First-principles data

## GaMgBa (P4/nmm), Sn dopant on a Ga site, 1-in-8 replacement
optPBE-vdW results
N(E) within ~0.4 eV of E$_F$: 0.717 states/eV per atom